Task: estimate the r2SCAN+rVV10 result for an inhibitor layer of iodoethane (bound by EtI → C2H5* + I*) on clean (111) facet of Cu (1.48 nm² surface unit cell, packing density 0.7 molecules/nm²).
Answer: average C-Cu distance in the surface bonds 2.25 angstrom, average Bader charge on each molecule's largest adsorbed fragment -0.32 e and change in surface dipole moment per simulation cell from the uninhibited surface (positive when its positive end faces outward) 0.29 e Å